Simulation summary

crystal	symmetry	system	functional	remark	result
SrGaAl2As	P3m1	(11-20) surface, 6.4 Å film	PBEsol	-	surface energy 0.72 J/m²
GeSb2STe3	R3m	nanosheet, 1-layer slab	HSE06	doubtful	ionization energy 5.45 eV